First-principles data

4H-silicon carbide, sulfur substitutional on carbon next to a silicon-on-carbon antisite (SC–SiC), 4H polytype, charge state 0, first C site: 4 Si neighbours at 1.88–1.90 Å, second C site: 4 Si neighbours at 1.89 Å; r²SCAN (remark: such values missed their lab check); C 1s initial-state CLS (binding-energy scale, perfect-crystal reference) of one atom at a distance of 3.4 Å from the defect centre: -0.01 eV; C 1s initial-state CLS (binding-energy scale, perfect-crystal reference) of one atom at a distance of 3.5 Å from the defect centre: 0.35 eV; C 1s initial-state CLS (binding-energy scale, perfect-crystal reference) of one atom at a distance of 3.9 Å from the defect centre: 0.35 eV; initial-state C 1s core-level binding-energy shift relative to the perfect crystal (single atom 4.1 Å from the defect center, lower value of the 2 inequivalent sites at that distance): -0.03 eV; initial-state C 1s core-level binding energy shift relative to the pristine crystal for an atom 4.1 Å from the defect center (higher value of 2 inequivalent site types at that distance): 0.32 eV; initial-state C 1s core-level binding-energy shift relative to the perfect crystal (single atom 4.5 Å from the defect center, lower value of the 2 inequivalent sites at that distance): -0.11 eV